Q: What does DFT (PBEsol) give for a single Co adatom at a square-microfacet (A-type) step on the Pt(111) surface (remark: the same calculation in r2SCAN+rVV10 missed its lab check on barriers)?
A: The activation energy for adatom hopping on the upper terrace is 0.227 eV, the activation energy for adatom hopping along the foot of the step is 0.849 eV, the activation energy for hopping down over the step edge, starting at the upper edge is 0.498 eV, the additional step-edge barrier for hopping down, taken as descent saddle energy minus terrace saddle energy is 0.090 eV, the interlayer diffusion barrier by the exchange (push-out) mechanism, from the upper step edge is 0.385 eV and the Schwoebel barrier for exchange at the step edge (descent saddle less terrace saddle) is -0.023 eV.

Q: What does RPBE give for a single Al adatom at a square-microfacet (A-type) step on the Rh(111) surface (remark: the same calculation in r2SCAN+rVV10 missed its lab check on barriers)?
A: The activation energy for adatom hopping on the upper terrace is 0.183 eV, the activation energy for adatom hopping along the foot of the step is 0.576 eV, the activation energy for hopping down over the step edge, starting at the upper edge is 0.419 eV, the additional step-edge barrier for hopping down, taken as descent saddle energy minus terrace saddle energy is 0.355 eV, the interlayer diffusion barrier by the exchange (push-out) mechanism, from the upper step edge is 0.343 eV and the Schwoebel barrier for exchange at the step edge (descent saddle less terrace saddle) is 0.279 eV.

Q: What does RPBE give for a single Ru adatom at a close-packed step on vicinal V(110) (remark: the same calculation in r2SCAN+rVV10 missed its lab check on barriers)?
A: The activation energy for adatom hopping on the upper terrace is 0.327 eV, the activation energy for adatom hopping along the foot of the step is 0.361 eV, the additional step-edge barrier for hopping down, taken as descent saddle energy minus terrace saddle energy is 1.358 eV and the Schwoebel barrier for exchange at the step edge (descent saddle less terrace saddle) is 0.171 eV.